Computed values

Q: What does r²SCAN give for NaRhH3 [Pm-3m]?
A: The net magnetic moment μ is 0.00 Bohr magnetons per atom.